First-principles data

monoclinic O8Sn3Ti (C2/m) by PBEsol -> average nearest-neighbor distance at the 6-coordinate Ti site 1.976 Å
monoclinic Li2O3Ti (C2/c) by PBEsol -> average nearest-neighbor distance at the 6-coordinate Ti site 1.965 Å